DFT results

## Cs2 F6 In1 Tl1 [Fm-3m, No. 225]
DFT (r2SCAN) results
volume: 21.1 Å³/atom

## La3 O24 Th1 W6 [P1, No. 1], NM calculation
hybrid DFT (HSE06) results
density: 6.91 g/cm³

## ordered ZrGe<sub>0.5</sub>Si<sub>0.5</sub>Te [P-4m2, No. 115]
DFT (PBEsol) results
bulk modulus: 72 GPa

## Cu3 Mn1 (2 1 1) surface [Pm-3m, No. 221]
DFT (r2SCAN) results
surface energy: 1.65 J/m2

## Ga3 Pa1 (20-21) surface [P6<sub>3</sub>/mmc, No. 194]
DFT (r2SCAN) results
work function: 4.07 eV

## Gd1 Li1 N4 Si2 (1 0 -1) surface [Pc, No. 7]
DFT (r2SCAN) results
surface energy: 1.82 J/m2

## Hf1 O6 Zr2 [P2<sub>1</sub>/c, No. 14]
hybrid DFT (HSE06) results
theoretical band gap: 5.28 eV

## Fe2Au [I4/mmm], (001) surface, slab: large
DFT (r2SCAN) results
adsorption energy of F by r2SCAN: 0.39 eV

## Ag2 Al2 Au1 Ga4 Li3 O12 [C2/m, No. 12]
an optimally tuned hybrid (PBE-based, with a spin-orbit correction) results
theoretical excess of the least direct gap over the band gap, by the optimally tuned hybrid: 0.72 eV

## ordered TiOs<sub>2</sub>Sn<sub>0.5</sub>Si<sub>0.5</sub> [P4/mmm, No. 123]
DFT (r2SCAN) results
bulk modulus: 274 GPa

## Ca3 Ge1 O6 (1 0 0) surface [Pnma, No. 62]
r2SCAN+rVV10 results
semilocal ionisation energy: 3.31 eV
semilocal electron affinity: -0.50 eV

## In1 S6 Sm3 [Pnnm, No. 58]
hybrid DFT (HSE06) results
remark: 4f levels left out
theoretical least direct gap: 1.62 eV
theoretical band gap with spin-orbit coupling: 1.58 eV

## Cd4(OH)S3Cl [P21/m]
r2SCAN+rVV10 results
theoretical band gap: 1.74 eV

## Hf3 Sr2 Zn7 [P3m1, No. 156]
r2SCAN+rVV10 results
density: 7.30 g/cm³
cohesive energy: 3.19 eV/atom

## ordered NaTa<sub>0.5</sub>Nb<sub>0.5</sub>SeS [P-6m2, No. 187]
hybrid DFT (HSE06) results
net moment: 0.00 μB/atom

## trimagnesium diarsenide [Ia-3, No. 206]
r2SCAN+rVV10, with faces that a learned potential relaxed and DFT didn't results
formation energy of a 5 nm particle, from slabs that a learned potential relaxed and DFT didn't: -0.643 eV per atom